First-principles data

| compound | symmetry | system | lab value | functional | remark | result |
|---|---|---|---|---|---|---|
| sphalerite-structure GaN:(Sr,Hf) with 16.7 at.% Sr and 16.7 at.% Hf relative to all cations | - | σ = 0, single SQS configuration, Ga32Sr8Hf8N48 | - | GGA-PBEsol | not checked against measurements | lattice constant a 4.731 Å |
| GaN in the NaCl (B1) structure containing 4.17% beryllium and 4.17% tin on the metal sites | - | σ = 0, single SQS configuration, Ga44Be2Sn2N48 | - | DFT-LDA | not checked against measurements | lattice constant a 4.203 Å |
| perovskite-phase GdScO3 | - | P21/c phase, (111) film, biaxial strain of +2%, a ≤ b ≤ c in pseudocubic notation | - | DFT-LDA | not checked against measurements | lattice constant a 3.900 Å; lattice constant b 3.900 Å; lattice constant c 3.974 Å; volume per formula unit 60.35 Å³; mean bond angle at the anions that join octahedra 141.1 degrees; largest deviation of a cell angle from 90° 2.4 degrees |
| polar o-HfO2 co-doped on the cation sublattice with Y (3.12%) and V (3.12%) | - | σ = 0, single SQS configuration, Hf30YVO64 | - | GGA-PBEsol | not checked against measurements | lattice constant a 5.247 Å; lattice constant b 5.019 Å; lattice constant c 5.048 Å |
| sphalerite-structure AlN:(In,Y) with 8.33 at.% In and 8.33 at.% Y relative to all cations | - | σ = 0, single SQS configuration, Al40In4Y4N48 | - | r2SCAN+rVV10 | not checked against measurements | lattice constant a 4.487 Å |
| magnesium-doped Hf0.75Zr0.25O2 in the polar Pca2_1 phase, Mg on 3.12% of cation sites with compensating V_O on 1.56% of O sites | - | σ = 0, single SQS configuration, Hf23Zr8MgO63 | - | DFT-LDA | not checked against measurements | lattice constant a 5.181 Å; lattice constant b 4.985 Å; lattice constant c 5.017 Å |
| perovskite SrTiO3/SrZrO3 (110) superlattice | - | 1/3 stacking of cation planes, fully relaxed cell, P21 symmetry, pseudocubic setting a ≤ b | - | GGA-PBEsol | not checked against measurements | lattice constant a 4.037 Å; lattice constant b 4.037 Å; lattice constant c 4.073 Å; volume per formula unit 66.38 Å³; mean bond angle at the anions that join octahedra 157.6 degrees; largest deviation of a cell angle from 90° 0.2 degrees |
| perovskite-type BaTiO3 in which lanthanum replaces 6 of the barium atoms and aluminum replaces 6 of the titanium atoms in 8 formula units | - | one quasi-random cell, stress-free, space group Ama2, pseudocubic axes a ≤ b ≤ c | - | GGA-PBEsol | not checked against measurements | lattice constant a 3.822 Å; lattice constant b 3.835 Å; lattice constant c 3.835 Å; volume per formula unit 56.22 Å³; mean bond angle at the anions that join octahedra 170.5 degrees; largest deviation of a cell angle from 90° 0.1 degrees |
| rock salt AlN with C on 4.17% of the anion sites and O on 4.17% of the anion sites | - | Al48C2N44O2 supercell, zero stress | - | GGA-PBEsol | not checked against measurements | lattice constant a 4.056 Å |
| CoAl | Pm-3m | at a constant hydrostatic tensile stress of 2 GPa | CoAl (CsCl type, Pm-3m) at ambient pressure: a = 2.86 Å | GGA-PBEsol | - | lattice constant a 2.834 Å |
| GaN in the NaCl (B1) structure containing 16.7% magnesium and 8.33% tantalum on the metal sites | - | σ = 0, single SQS configuration, Ga36Mg8Ta4N48 | - | DFT-LDA | not checked against measurements | lattice constant a 4.229 Å |
| sphalerite-structure AlN:(Mg,Ge) with 8.33 at.% Mg and 8.33 at.% Ge relative to all cations | - | σ = 0, single SQS configuration, Al40Mg4Ge4N48 | - | r2SCAN+rVV10 | not checked against measurements | lattice constant a 4.395 Å |
| Y-doped AlN in the planar-constrained layered hexagonal phase (25% overall cation substitution, dopants only in every other (0001) plane) | - | Al36Y12N48 supercell, zero stress | - | GGA-PBEsol | not checked against measurements | lattice constant a 3.566 Å; lattice constant c 4.267 Å |
| praseodymium-doped ZrO2 in the polar Pca2_1 phase, Pr on 12.5% of cation sites with compensating V_O on 3.12% of O sites | - | σ = 0, single SQS configuration, Zr28Pr4O62 | - | r2SCAN+rVV10 | not checked against measurements; the polar phase is strongly distorted | lattice constant a 5.262 Å; lattice constant b 5.135 Å; lattice constant c 5.181 Å |
| polar o-HfO2 co-doped on the cation sublattice with Sr (3.12%) and W (3.12%) | - | σ = 0, single SQS configuration, Hf30SrWO64 | - | DFT-LDA | not checked against measurements | lattice constant a 5.193 Å; lattice constant b 4.992 Å; lattice constant c 5.014 Å |
| BaZrO3 perovskite with 2 Er on Zr sites and 1 oxygen vacancy per 8 f.u. | - | energetically lowest arrangement found, zero-stress geometry, Pmm2, pseudocubic a ≤ b ≤ c (a shortest, c longest) | - | r2SCAN+rVV10 | not checked against measurements | lattice constant a 4.194 Å; lattice constant b 4.221 Å; lattice constant c 4.234 Å; volume per formula unit 74.96 Å³; mean bond angle at the anions that join octahedra 170.8 degrees |
| AlN in the flat-layer P6_3/mmc-type hexagonal structure (planarity imposed), 33.3% of cation sites occupied by Y | - | -2% biaxial strain relative to the wurtzite phase's (0001) plane, one Al32Y16N48 SQS cell | - | DFT-LDA | not checked against measurements | lattice constant a 3.258 Å; lattice constant c 5.005 Å |
| anatase cell of 12 TiO2 units with 4 Mg and 8 Sb occupying Ti positions | - | lowest in energy of the configurations sampled, Cm structure relaxed to zero stress, undistorted anatase axes a ≤ b | - | DFT-LDA | not checked against measurements | lattice constant a 3.904 Å; lattice constant b 3.904 Å; lattice constant c 9.793 Å; volume per formula unit 37.31 Å³; largest deviation of a cell angle from 90° 0.3 degrees |
| layered hexagonal (held flat) AlN with Zn on 8.33% of the cation sites and Ti on 8.33% of the cation sites | - | clamped to the wurtzite phase's (0001) plane at 0% biaxial strain, one quasi-random Al40Zn4Ti4N48 cell | - | r2SCAN+rVV10 | not checked against measurements | lattice constant a 3.137 Å; lattice constant c 4.460 Å |
| zinc blende AlN with Ga on 8.33% of the cation sites and Lu on 8.33% of the cation sites | - | stress-free, one quasi-random Al40Ga4Lu4N48 cell | - | GGA-PBEsol | not checked against measurements | lattice constant a 4.445 Å |
| anatase cell of 16 TiO2 units with 1 Nd and 1 Ta occupying Ti positions | - | stress-free P1 structure, lowest-energy arrangement identified, parent anatase axes, a ≤ b | - | r2SCAN+rVV10 | not checked against measurements | lattice constant a 3.782 Å; lattice constant b 3.808 Å; lattice constant c 9.921 Å; volume per formula unit 35.71 Å³; largest deviation of a cell angle from 90° 0.6 degrees |
| zinc blende GaN with Zn on 12.5% of the cation sites and Sn on 12.5% of the cation sites | - | stress-free, one quasi-random Ga36Zn6Sn6N48 cell | - | r2SCAN+rVV10 | not checked against measurements | lattice constant a 4.555 Å |
| layered hexagonal (held flat) Zn0.67Mg0.33O with Be on 4.17% of the cation sites | - | stress-free, one quasi-random Zn30Mg16Be2O48 cell | - | r²SCAN | not checked against measurements | lattice constant a 3.411 Å; lattice constant c 4.380 Å |
| layered hexagonal (held flat) GaN with Li on 4.17% of the cation sites and P on 4.17% of the cation sites | - | stress-free, one quasi-random Ga44Li2P2N48 cell | - | GGA-PBEsol | not checked against measurements | lattice constant a 3.291 Å; lattice constant c 4.702 Å |